## orthorhombic Al4As3Sb [Pmm2]
TASK results
calculated band gap: 1.78 eV

## Pb4MgSe2Te3 [R3m]
GFN1-xTB (tight binding) results
volume: 27.0 Å³/atom

## Ca2ScAgO4 [P4/mmm]
MACE-MPA-0+D3(BJ) (machine-learned potential) results
lowest optical phonon at the zone centre (negative if imaginary): -109.0 cm⁻¹

## orthorhombic Sr2ZnSi [Amm2]
hybrid DFT (HSE06) results
remark: without LO-TO splitting
highest zone-center phonon frequency: 247 cm-1